Compound, System, Functional, Remark, "log10 of the reverse rate constant in s⁻¹ at 300 °C, per site at unit coverages"
"loss of one H atom from adsorbed SiH₄ to the Mo(110) surface, leaving SiH₃* and H*, at a fluorine precoverage of 7.1 atoms per nm²", slab cell with a surface area of 1.12 nm², harmonic transition-state theory on optB88-vdW//rev-vdW-DF2, "the same calculation in rev-vdW-DF2 missed its lab check on clean surfaces' barriers; the layer rearranges into a higher form than its reference, and a lower one may exist; an adsorbed state may be short-lived", 11.0
reaction Ru(C2H5)Cp(CO)* → Ru(C2H5)(CO)* + (Cp)* on Ru(10-11), -, harmonic transition-state theory on RPBE//rev-vdW-DF2, "the barrier may be far too high, as the path may not begin at the reactant's lowest pose; the path may not begin at the reactant's pose", 0.6